{"formula": "electron-induced heterolysis As(OH)2 → As(OH)⁺ + OH⁻ in the gas phase", "xc": "PBE0-D3(BJ)//ωB97X-D3(BJ)", "remark": "not checked against measurements", "thermochemical reaction threshold ΔE(0 K) [eV]": 10.36}
{"formula": "gas-phase reaction Zn(allyl)Cl → ZnCl + allyl", "xc": "a collision-limit estimate on PBE0-D3(BJ)", "remark": "not checked against measurements", "upper bound on log10(k∞/s⁻¹) at 200 °C": -7.5, "upper bound on log10(k∞/s⁻¹) at 300 °C": -3.1, "upper bound on log10(k∞/s⁻¹) at 400 °C": 0.0}
{"formula": "C11b MoSi2 (1 0 11)[010] symmetric tilt grain boundary", "xc": "DFT-PBEsol", "remark": "not checked against measurements", "grain boundary energy [J/m²]": 2.238}
{"formula": "SiO2(101) (α-cristobalite, single SiOH: 4.9 nm⁻²)", "case": "N atom (in C6H15HfN2; bonded to 2 C and Hf) of the adsorbed product of the step O-Hf(NEtMe)3* → O-Hf(NEtMe)(NMeCHMe)* + HNEtMe (earlier: Hf(NEtMe)4 binds at O-H and loses NEtMe as HNEtMe), θ = 0.61 nm⁻²", "xc": "r2SCAN ΔSCF on r2SCAN+rVV10 geometries", "remark": "not checked against measurements; the product may have lower forms", "N 1s binding energy shift vs. N bound to 2 C and Hf in gaseous TEMAH [eV]": -0.26, "initial-state component of the N 1s XPS chemical shift relative to nitrogen bonded to 2 C and Hf in gaseous tetrakis(ethylmethylamido)hafnium [eV]": 0.27, "final-state contribution to the N 1s core-level shift relative to N bonded to 2 C and Hf in gas-phase Hf(NEtMe)4 [eV]": -0.53}